DFT results

Ge3N4 [I-43d] | GGA-PBEsol | theoretical band gap 1.89 eV
luzonite-type InGa3As4 | HSE | theoretical band gap 0.76 eV [expt.: In0.25Ga0.75As (alloy, F-43m): band gap 1.18 eV (film, strained on GaAs, optical measurement)]